First-principles data

At the transition-state theory on r2SCAN+rVV10 (no better than guessing on published processes) level, the initial uptake of tetrakis(dimethylamido)hafnium after the inhibitor 3-hexyne (100 Pa; a layer with a one-molecule gap in each cell wherever it stays) on pristine W(110) compared with an amorphous Si3N4 surface carrying 4.3 NH2 and 4.3 NH groups per nm² (P_prec = 10 Pa) (remark: this method missed its lab check on sticking probabilities; first steps on ideal surfaces, not a film's selectivity; one patch of a glass that a learned potential made; the slab has a lower form; this approach missed its lab check on selectivity; uptake on W(110) is rough) shows a log10 of the uptake rate on W(110) over that on Si3N4 (150 °C) of -6.6, a log10 of the uptake rate on W(110) over that on Si3N4 (250 °C) of -5.7 and a log10 of the uptake rate on W(110) over that on Si3N4 (350 °C) of -4.9.
According to r2SCAN meta-GGA, the C54 TiSi2(001) / 7 atomic planes of N-terminated rock-salt TiN(111) / C54 TiSi2(001) junction (listed from the bottom up, matched at 3:7:3 surface cells, strained by up to 3%, each crystal's close-packed rows turned from the last one's by 18° then 18°, with a the shortest axis and c the longest) (remark: an idealized interface) has an interlayer spacing (between the lower TiSi2 and the TiN) of 1.63 Å, a shortest Si-N distance (between the lower TiSi2 and the TiN) of 1.81 Å, a shortest Si-Ti distance (between the lower TiSi2 and the TiN) of 2.91 Å, a shortest Ti-N distance (between the lower TiSi2 and the TiN) of 1.92 Å and a shortest Ti-Ti distance (between the lower TiSi2 and the TiN) of 2.75 Å.
According to r2SCAN meta-GGA, the asymmetric 53° grain boundary (12 -10 -2 3)/(-4 -6 10 13) in hcp Ru has a radius of the largest interstitial hole, to the nearest nucleus of 2.17 Å.
At the RPBE on r2SCAN geometries level, tin diffusing by the vacancy mechanism in ZrN (No. 225) (on the N sublattice, in a pair with one N vacancy) (remark: the same calculation in r2SCAN missed its lab check) shows an activation energy of diffusion at a fixed vacancy concentration of 2.62 eV.
At the one-shot HSE06 on r2SCAN+rVV10 orbitals and geometries level, a free-standing (0001) film of 4 cation layers cut from layered hexagonal (P63/mmc) AlN (Miller indices referred to a 3.3 × 3.3 × 4.1 Å cell, clean surface) (remark: not checked against measurements; the k-mesh can miss a band edge) shows an electron affinity (from the bulk band edge, mean of both faces) of 0.82 eV.
According to ωB97M-V/SMD//B3LYP-D4, HF + Ta(O)(OH)2(OTa(O)(OH)2) → Ta(O)F(OH)2 + Ta(O)(OH)3 (in water) (solutes in molecular (undissociated) form, 1 M in pure water, implicit solvation only) (remark: checked against only a few measurements; the continuum hydrates HF too weakly) has a Gibbs energy of reaction at 25 °C of -27.2 kJ/mol and an electronic energy of reaction of -15.5 kJ/mol.
At the HSE06 hybrid DFT level, interstitial H near the interface of Si4O5N2 on Si(001) (8.2 Å into the Si from interface 2, bonded to 2 Si at charge +1, bonded to 1 Si at charge -1) (remark: one site in one model) shows a net spin moment (charge state 0) of 1 μB, a length of the H atom's shortest bond, to Si (charge state 0) of 1.635 Å, an intrinsic atomic orbital (IAO) charge of the H atom (charge state 0) of -0.11 e and a largest Hirshfeld spin of one atom, on Si (charge state 0) of 0.19 μB.
According to harmonic transition-state theory on optB88-vdW//rev-vdW-DF2, the reaction IrCp(CO)2* + O* → Ir(CO)2* + cyclo[CH(O)CHCHCHCH]* on Ir(111) (remark: the same calculation in rev-vdW-DF2 missed its lab check on barriers; the saddle is only one stage's, and another may be higher; DFT didn't follow the whole path) has a log10 of the forward rate constant in s⁻¹ (200 °C, per site at unit coverages) of -1.0, a log10 of the forward rate constant in s⁻¹ (300 °C, per site at unit coverages) of 1.5, a log10 of the forward rate constant in s⁻¹ (400 °C, per site at unit coverages) of 3.4 and a log10 of the backward rate constant in s⁻¹ (300 °C, per site at unit coverages) of 2.8.
According to LAK on r2SCAN geometries, an O atom (bonded to 4 In; to 3 In without the defect; 2.84 Å from the defect) at interstitial H (charge -1; as H on metal; nearest metals In at 1.8 Å, In at 2.0 Å, Ga at 3.3 Å, Ga at 3.4 Å and Ga at 3.5 Å) in amorphous In-Ga-O with In:Ga = 3:1 (remark: such values missed their lab check; a learned potential made the glass; usually not the lowest form at this charge; includes a lasting rearrangement of the glass) has a quadrupole coupling C_Q of ¹⁷O of -1.49 MHz.
At the r2SCAN meta-GGA level, ruthenium substituting for zirconium (RuZr) in monoclinic ZrO2 (No. 14) (μ_tot(q = +1) = 3 μB, μ_tot(q = 0) = 2 μB) (remark: such values missed their lab check) shows an emission width at 0 K (electron capture at charge +1) of 0.50 eV.
According to r2SCAN+rVV10//rev-vdW-DF2, the reaction SiH2CH2CHCH2* → SiHCH2CHCH2* + H* on Si-terminated NiSi2(111) (remark: not checked against measurements) has a reaction energy (each species adsorbed separately) of -0.31 eV.
According to r2SCAN+rVV10, the etch step (*O)3Zr(OH) + HCl(g) → (*O)3ZrCl + H2O(g) (HCl replacing OH; Zr in place of the reacting Si atom) on α-cristobalite SiO2(101) with 4.9 single silanols per nm² (1.63 nm² cell) (remark: the saddle covers only a later part of the step; the saddle may be that of another motion) has a change in the cell's outward dipole (at the transition state, from the surface before the step) of 0.08 e Å.
According to r2SCAN meta-GGA, W(N) Σ3 (112)/[1-10] symmetric tilt grain boundary, bcc W host with N at the boundary (ground-state interstitial site, Γ = 1/0.74 atoms/nm²) (remark: this method missed its lab check) has a segregation energy from an interstitial site in bulk W (negative if bound) of -1.84 eV.
At the RPBE level, nickel substituting for ruthenium (NiRu) in B2 AlRu (No. 221) (remark: not checked against measurements) shows an isotropic principal value of the elastic dipole (positive if it expands the crystal) of -2.9 eV.
According to HSE06 hybrid DFT, aluminum substituting for titanium (AlTi) in anatase TiO2 (No. 141) (charge 0, spin 1/2, about Cs symmetry, nucleus: Al with 6 O at 1.85 to 1.94 Å, part of the defect, 1.94 Å from the atom with the most spin) (remark: a lower, rearranged state exists) has a quadrupole coupling eQVzz/h of ²⁷Al of 1.35 MHz, a field-gradient asymmetry η of 0.74, a net spin on the atom (in its Voronoi cell) of -0.006 electrons, a net s spin on the atom (in its PAW sphere) of -0.002 electrons, a net p spin on the atom (in its PAW sphere) of -0.004 electrons and a net d spin on the atom (in its PAW sphere) of -0.002 electrons.
At the HSE06 hybrid DFT level, nitrogen substituting for oxygen (NO) in ZnGaInO4 (No. 10) (Ga and Zn ordered in rows, charge 0, spin 1/2, on the O site with 2 Ga and 2 Zn at a mean 2.03 Å, about Cs symmetry, nucleus: O with 2 Ga at 1.88 to 2.20 Å and 2 Zn at 1.97 to 1.98 Å, 2.77 Å from the atom with the most spin, mean of 2 alike) shows a net p spin on the atom (in its PAW sphere) of 0.029 electrons.
At the rev-vdW-DF2//r2SCAN+rVV10 level, the etch step *PtCl3 + *Cl → PtCl4(g) (the Pt is an adatom, and takes Cl from the terrace) on Pt(111) with 0.9 Cl per nm² on its terrace (1.07 nm² cell) (remark: not checked against measurements; its electronic state is in doubt; the open-shell product is less sure) shows an overall barrier (largest rise from any state to a later one, desorption included) of 4.20 eV.
According to r2SCAN meta-GGA, monoclinic Hf0.5Zr0.5O2, space group P21/c, doped with gallium (6.25% of cation sites) and containing 1.56% compensating oxygen vacancies (lattice-matched to the polar phase's (001) plane under +1% biaxial strain, own minimum-energy orientation, cation disorder from a single Hf15Zr15Ga2O63 SQS) (remark: not checked against measurements) has an energy relative to the polar Pca21 film of -50.6 meV per formula unit.
According to r2SCAN+rVV10, vacancy-compensated Ca-doped Pca2₁ Hf0.5Zr0.5O2, Ca on 3.12% of cation sites and vacancies on 1.56% of O sites (Zr16Hf15CaO63 SQS (one configuration), (001) film, in-plane strain -3% biaxial, single domain, long axis labelled 1, polarization axis labelled 3 with its sense taken from the fluorite parent) (remark: not checked against measurements) has an elastic constant C11 of 460 GPa, an elastic constant C22 of 387 GPa, an elastic constant C33 of 430 GPa, an elastic constant C23 of 160 GPa, an elastic constant C13 of 154 GPa and an elastic constant C12 of 222 GPa.
According to ωB97M-V//PBE0-D3(BJ), the gas-phase reaction Ba(iPrCp)2 → Ba(iPrCp) + iPrCp (remark: not checked against measurements) has a bond dissociation enthalpy at 298 K of 384.9 kJ/mol, a Gibbs energy of reaction at 298 K and 1 bar of 322 kJ/mol, a Gibbs energy of reaction at 500 K and 1 bar of 277 kJ/mol and a Gibbs energy of reaction at 700 K and 1 bar of 232 kJ/mol.
At the r2SCAN ΔSCF on r2SCAN+rVV10 geometries level, an N atom (bonded to 2 C and Hf) of intact adsorbed Hf(NEtMe)4 on hydroxylated monoclinic HfO2(-111) surface (2.3 terminal OH/nm², 2.3 bridging OH/nm²) (coverage = 0.76/nm2) (remark: not checked against measurements) shows a core-level N 1s binding-energy shift (relative to N bonded to 2 C and Hf in gaseous Hf(NEtMe)4) of -0.44 eV, an initial-state part of the N 1s shift (relative to N bonded to 2 C and Hf in gaseous Hf(NEtMe)4) of 0.50 eV and a final-state (screening) part of the N 1s shift (relative to N bonded to 2 C and Hf in gaseous Hf(NEtMe)4) of -0.94 eV.
At the ωB97M-V without VV10//ωB97X-D3(BJ) level, gaseous MoCl(CO)5 (name: pentacarbonylchloromolybdenum) (remark: not checked against measurements) shows a mean static electronic polarizability of 20.5 Å³.
At the HSE06 hybrid DFT level, iodine substituting for carbon (IC) in 4H-SiC (polytype 4H, h site of the C sublattice, defect charge +3) (remark: from a small supercell, whose images affect the defect strongly) shows an on-site force constant of I (softest direction) of 20.5 eV/Å², an on-site force constant of I (intermediate direction) of 20.8 eV/Å² and an on-site force constant of I (stiffest direction) of 20.8 eV/Å².
According to RPBE ΔSCF on r2SCAN+rVV10 geometries, a surface Si atom (bonded to 2 Si and 4 Ti, and to C of the adsorbate; level with the adsorbate-free surface's top heavy atom) beside intact adsorbed CF3COOH on clean C54-TiSi2(001) (coverage = 0.64/nm2) (remark: its lab check passed, but had no case like this; the thin slab distorts; the surface is metastable, as it has a lower form) has a core-level Si 2p3/2 binding energy (from the Fermi level, calibrated to one measured line) of 99.45 eV and a core-level Si 2p3/2 binding-energy shift (relative to the substrate's own line) of 0.37 eV.